1. triclinic Mo3CaF20 in P-1, (021) surface plane: r²SCAN+U+rVV10 ionization energy (IE) calculated with a semilocal XC functional 9.94 eV, depth of the conduction band minimum below the vacuum level in semilocal DFT 6.67 eV
2. orthorhombic PtBr2F2 in Cmmm: HSE theoretical minimum direct band gap 1.86 eV, theoretical Eg^SOC 1.49 eV
3. Ca5Ir2ICl in I4/mcm: r²SCAN K0 39 GPa
4. Ni3Sn-type Rh3Mo: r²SCAN G-modulus 142 GPa, elastic modulus (E) 367 GPa
5. wurtzite BeTe, antimony-on-tellurium substitution: the study of a defect in HSE06 (with r²SCAN+rVV10's lattice and size correction) acceptor transition level of the defect above the valence band maximum (HSE06) 0.42 eV, deepest defect energy level above the VBM or below the CBM, whichever is closer (DFT-HSE06) 0.42 eV
6. monoclinic Pa2O3(OH)4·5H2O in C2: HSE theoretical minimum direct band gap 5.28 eV
7. monoclinic ReAgSr2O6 in P21/c: r²SCAN K0 101 GPa
8. cubic AlIr in P213, elements: metals: r²SCAN minimum swap energy ΔE_swap over pairs of unlike atoms 2.08 eV
9. monoclinic AsSBr in P21/c, (30-2) surface plane: r²SCAN+rVV10 surface energy 0.19 J m-2
10. triclinic Be2HfMg3B26 in P-1: HSE theoretical band gap 1.05 eV
11. orthorhombic SiSbAs in Pbam: r²SCAN G-modulus 14 GPa, elastic modulus (E) 32 GPa
12. Pb2(BF4)F3 in P-1: r²SCAN+rVV10 cell volume per atom 14.1 Å3/atom
13. cubic Ni8Sc3Si4 in Fm-3m: r²SCAN crystallographic density Dx 6.32 g/cc, energy above the convex hull of competing phases 51 meV atom⁻¹, cohesive energy Ec 5.25 eV per atom, density of states at the Fermi level 0.59 per eV per atom
14. monoclinic W3Sc2Li2TeO16 in P2: r²SCAN G-modulus 56 GPa, elastic modulus (E) 146 GPa
15. cubic Ta2ZnN4 in Fd-3m: r²SCAN cell volume per atom 11.9 Å3/atom
16. ZnBeS2 in I-42d, neutral Zn vacancy: r²SCAN change in total cell magnetization due to one vacancy 1.97 Bohr magnetons